DFT results

Crystal, Case, Theory, Remark, Quadrupole coupling C_Q of ¹¹⁵In [MHz]
amorphous InGaZnO4 of low density (5.24 g/cm³), "In atom (bonded to 4 O at 2.02 to 2.15 Å), defect-free, quenched sample 7", HSE06 on r2SCAN geometries, "such values missed their lab check, which had only other elements; a learned potential made the glass", 230